Calculated properties

When a substitutional lithium impurity at the beryllium site (Li_Be) in alpha-BeO (under the most favorable growth conditions for the defect) is calculated with r2SCAN with HSE06 band edges (remark: further charges may be stable), the ΔHf (EF = E_VBM + Eg/2) is -1.23 eV. We ran r2SCAN+rVV10 with HSE06 band edges on Li on Mg's site in MgCdTe2 (P3m1) and found that its transition level ε(0/1-) measured from the VBM is 0.15 eV and its transition level ε(0/1-) measured down from the CBM is 2.07 eV. When V7S8(110) surface (P-1) (terminated by 2 S, with V beneath and, on the other side, V-terminated, with 2 S, V, VS2 and 2 V beneath) is calculated with r2SCAN, the surface energy γ̄ (mean of top and bottom surfaces) is 0.93 J/m^2 and the average tensile surface stress (τ11 + τ22)/2 is 1.1 N/m. We ran HSE06 on a random alloy of Al1.875Y0.125O3 (R-3c) and found that its theoretical band gap is 7.48 eV. When P vacancy in KSi2P3 (C2/c) (site 8f at 0.15 0.32 0.82, in the growth that favours it most) is calculated with r2SCAN with HSE06 band edges, the energy of formation for net charge +1 with the electron chemical potential at the VBM is 1.20 eV, the energy of formation for net charge 0 with the electron chemical potential at the VBM is 1.94 eV and the energy of formation for net charge -1 with the electron chemical potential at the VBM is 3.09 eV. When Y2Co12P7(0001) surface (P-6) (YCo6P4-terminated, with YCo6P3 beneath and, on the other side, YCo6P3-terminated, with YCo6P4 beneath) is calculated with r2SCAN, the surface energy γ̄ (mean of top and bottom surfaces) is 2.11 J/m^2 and the average tensile surface stress (τ11 + τ22)/2 is 2.1 N/m. We ran r2SCAN on Sc4Se3S (Cmmm) and found that its atomic volume is 19.7 Å^3/atom. When Li9Al4Sn5(0001) surface (P-3m1) (Li-terminated, with Sn beneath) is calculated with r2SCAN, the vacuum work function is 2.93 eV. When a substitutional terbium impurity at the bismuth site (Tb_Bi) in BiZn2VO6 (P-1) (under the most favorable growth conditions for the defect) is calculated with r2SCAN with HSE06 band edges, the ΔHf (EF = E_VBM + Eg/2) is 1.10 eV. When Gd2W4O15(010) surface (P2_1/c) (terminated by a half-occupied layer of O, with O, O, W, O, a half-occupied layer of O and W beneath) is calculated with r2SCAN, the E − E_VBM of occupied surface states is 0.43 eV and the mean in-plane tensile surface stress is 0.0 N/m. When an oxygen vacancy (V_O) in AgNb3O8 (Ibam) (8j site at (0.11, 0.57, 0), in equilibrium with the host's decomposition products) is calculated with r2SCAN with HSE06 band edges (remark: further charges may be stable), the ΔHf (EF = E_VBM + Eg/2) is 1.42 eV. We ran r2SCAN+rVV10 with HSE06 band edges on Te on Sb's site in ScSbSe3 (P21/m) (in the growth that favours it most) and found that its ΔHf (EF = E_VBM + Eg/2) is 0.39 eV. We ran r2SCAN with HSE06 band edges on a substitutional lithium impurity at the silver site (Li_Ag) in Ag2SeO3 (P2_1/c) (at (0.22, 0.75, 0.1) on a 4e lattice site) and found that its transition level ε(0/2-) measured from the VBM is 3.09 eV and its transition level ε(0/2-) measured down from the CBM is 0.26 eV. We ran r2SCAN+rVV10 on a neutral bromine vacancy (V_Br) in CoSc7Br12 (R-3) (18f site at (0.02, 0.59, 0.66), Br-rich conditions) and found that its formation energy before relaxation is 3.99 eV and its variation of the total magnetic moment is 1 μ_B. We ran HSE06 on a nitrogen–vacancy defect pair (N_P–V_Ga) in 3C-GaP (remark: N_P–v_Ga can rearrange into a lower defect) and found that its transition level ε(0/1-) measured from the VBM is 0.18 eV, its transition level ε(0/1-) measured down from the CBM is 2.06 eV, its transition level ε(1-/2-) measured from the VBM is 0.78 eV, its transition level ε(1-/2-) measured down from the CBM is 1.45 eV, its transition level ε(2-/3-) measured from the VBM is 1.03 eV and its transition level ε(2-/3-) measured down from the CBM is 1.20 eV. We ran r2SCAN on the (001) surface of Ho3Co2Ge3 (Cmcm) (ending in HoGe over Ho) and found that its vacuum work function is 3.18 eV. We ran r2SCAN on Ba4SrAu3(132) surface (Cc) (terminated by BaSr0.5Au (out of Ba4SrAu3), with Ba4SrAu3 beneath) and found that its vacuum work function is 2.40 eV. We ran r2SCAN+U on Ca2MnTa2O8(100) surface (C2/c) (terminated by a half-occupied layer of Mn, with O beneath) and found that its mean in-plane tensile surface stress is -1.8 N/m. When Ga2AlSb3(116) surface (I-4m2) (Ga2AlSb3-terminated, with Ga2AlSb3 beneath, from the bulk band edges) is calculated with HSE06, the E_vac − E_CBM is 3.74 eV. We ran r2SCAN with HSE06 band edges on a substitutional strontium impurity at the cesium site (Sr_Cs) in Cs2ZrF6 (P-3m1) (remark: further charges may be stable) and found that its ZPL energy for hole capture by the 0 charge state is 7.12 eV, its relaxation energy for hole capture in charge state 0 is 1.63 eV, its average phonon energy ⟨ħω⟩ for hole trapping at a defect of charge 0 is 48 meV, its classical hole capture barrier from the configuration coordinate diagram (initial charge 0) is 4.63 eV, its emission maximum assuming radiative hole capture by a center of charge 0 is 5.49 eV and its emission FWHM at room temperature for hole capture in charge state 0 is 0.77 eV. When a strontium interstitial (Sr_i) in Sr3W2O9 (C2/c) is calculated with HSE06 (remark: further charges may be stable), the transition level ε(2+/0) measured from the VBM is 3.68 eV and the transition level ε(2+/0) measured down from the CBM is 0.62 eV. When a substitutional potassium impurity at the barium site (K_Ba) in BaAl(BO3)F2 (P-62c) is calculated with r2SCAN with HSE06 band edges (remark: further charges may be stable), the zero-phonon line (ZPL) for electron capture at q = 0 is 6.58 eV, the reorganization energy for electron capture by the q = 0 defect is 1.62 eV, the avg. phonon energy (e⁻ capture at q = 0) is 90 meV, the lower-bound Huang-Rhys factor for capture of an electron by the defect with charge 0 is 18.0, the classical NMP barrier (e⁻ capture, initial charge state 0) is 3.79 eV and the emission peak energy for radiative electron capture in charge state 0 is 4.96 eV. When Zr2Au2In(110) surface (P4/mbm) (terminated by 2 In, with Zr beneath) is calculated with r2SCAN, the vacuum work function is 4.46 eV. We ran r2SCAN+rVV10 on Cd2ZnSe3(100) surface (Imm2) (Cd2ZnSe3-terminated, with Cd2ZnSe3 beneath) and found that its shift of the outer Zn atoms toward the vacuum, relative to the slab midplane is -0.56 Å and its shift of the outer Cd atoms toward the vacuum, relative to the slab midplane is -0.48 Å.